Simulation summary

## Pd8TeSe (C2, #5)
PET-OMAD-S (machine-learned potential) results
remark: doubtful: the cell and its end members may not have kept one structure
enthalpy of mixing ΔH_mix from the Fdd2 end members Pd4Te and Pd4Se: -11.44 meV/atom